Computed values

* CaPtAuGe2 (P4/nmm): r²SCAN interband ε2 (0.5 eV) 46, interband ε2 (0.75 eV) 42, interband ε2 (1 eV) 24, interband ε2 (1.25 eV) 19, interband ε2 (1.5 eV) 17, interband ε2 (2 eV) 14
* Ce2Cu2O2TeSe (P4mm): r²SCAN effective density of valence states at 300 K 3.2e+20 per cm³, distance to the next valence band of its spin 0.08 eV, distance to the valence top of the other spin 0.75 eV
* CsV2MoO8 (P-1): r²SCAN+U nearest neighbours (V–O) 1.62 Å, nearest neighbours (Mo–O) 1.89 Å, nearest neighbours (Cs–O) 3.21 Å
* KScGe2Cl8 (P-1): r²SCAN r2SCAN gap without the coupling 3.44 eV
* La3AgZn2 (P4/mmm): r²SCAN width of hyperbolic range 0.00 eV, mean interband ε2 from 800 to 2500 nm 38
* Sr2ZrPd3As4 (P-4m2): r²SCAN interband ε2 (3 eV) 9.4, interband ε2 (5 eV) 8.0
* AgGeF5 (C2/c): r²SCAN energy above hull 18 meV/atom, cohesive energy 3.82 eV/atom, density 4.61 g/cm³
* Tl3CeF7 (Cm): r²SCAN shifted to the HSE06 gap refractive index at long wavelengths 1.81, electronic permittivity 3.29, refractive index at 589 nm 1.89, birefringence at long wavelengths 0.049, birefringence at 589 nm 0.063, Abbe number 11
* SmMn4Al8 (I4/mmm): r²SCAN nearest neighbours (Mn–Mn) 2.55 Å, nearest neighbours (Mn–Al) 2.59 Å, nearest neighbours (Sm–Al) 3.07 Å
* Cu6Zn3Ga (P21/m): r²SCAN elastic constant (C11) 210 GPa, elastic constant (C12) 125 GPa, elastic constant (C13) 79.4 GPa, elastic constant (C22) 175 GPa, elastic constant (C23) 116 GPa, elastic constant (C33) 222 GPa
* NiFeF4 (Pnc2): r²SCAN+U volume 12 Å³/atom
* Ca2IrPt3Ga4 (P-4m2): r²SCAN width of hyperbolic range 0.00 eV, mean interband ε2 from 800 to 2500 nm 44
* Mn3VO8 (Cmc21): r²SCAN+U nearest neighbours (V–O) 1.87 Å, nearest neighbours (Mn–O) 1.89 Å
* Ti3Si4 (Cmcm): r²SCAN interband ε2 (3 eV) 17, interband ε2 (5 eV) 14
* C9H14Cl6N2O4 (P21): r²SCAN+rVV10 formation energy -0.4 eV/atom
* BiZr2O2 (I4/mmm): r²SCAN plasma frequency 2.89 eV, rms Fermi velocity 4.10 ×10⁵ m/s, resistivity times mean free path 25.9 ×10⁻¹⁶ Ω m², lowest plasma frequency 1.83 eV, highest plasma frequency 3.29 eV, resistivity times mean free path along best axis 20.2 ×10⁻¹⁶ Ω m²